We ran an independent-particle absorption spectrum (r²SCAN, shifted to HSE06's gap) on inverse trirutile V$_2$WO$_6$ (remark: by direct transitions alone, 0.08 eV above the indirect gap) and found that its absorption onset (α = 1 μm⁻¹) is 2.20 eV.
When orthorhombic Ge$_6$S$_7$ (Cmcm, orthorhombic) is calculated with r²SCAN+D4 with independent particles and HSE06's gap, where absorption reaches 1 per μm (remark: by direct transitions alone, 0.09 eV above the indirect gap), the absorption onset (α = 1 μm⁻¹) is 1.59 eV.
We ran r²SCAN+rVV10 with independent particles and HSE06's gap, where absorption reaches 1 per μm on tetragonal RbBaTiNbO$_6$ (P4mm, tetragonal) (remark: by direct transitions alone, 1.42 eV above the indirect gap) and found that its absorption onset (α = 1 μm⁻¹) is 3.55 eV.
We ran r²SCAN+rVV10 with independent particles and HSE06's gap, where absorption reaches 1 per μm on orthorhombic Na$_3$Cu$_3$SeS$_2$ (Cmcm, orthorhombic) and found that its absorption onset (α = 1 μm⁻¹) is 1.49 eV.